First-principles data

Task: estimate the rev-vdW-DF2 result for CH-for-Se substitution in a suspended 2H-WSe₂ monolayer.
Answer: lowest-energy charge state for a mid-gap Fermi level -1 e

Q: What does dielectric-dependent range-separated hybrid r²SCAN give for Fe on Mo's site beside a vacancy of S in free-standing monolayer 2H-MoS2?
A: The lowest-energy charge state for a mid-gap Fermi level is 0.00 e, the largest stable q (signed) is 1 e and the minimum stable defect charge q_min is -1 e.